{"formula": "potassium silver antimonide K2AgSb", "sg": "#63", "xc": "r2SCAN+rVV10", "E_f [eV per atom]": -0.48}